Simulation summary

(010) In6As5Sb surface (Cm, #8), 19.6 Å film by RPBE+D3 (remark: doubtful: it includes the strain energy of another functional's geometry) => specific surface energy 0.60 J m-2
(11-20) Cd2SeTe surface (P3m1, #156), 8.9 Å film by LDA (remark: doubtful: it includes the strain energy of another functional's geometry) => specific surface energy 0.31 J m-2